Calculated properties

1. Pb₂HfNbO₆ [Fm3̄m]: PBEsol heat of formation -2.27 eV atom⁻¹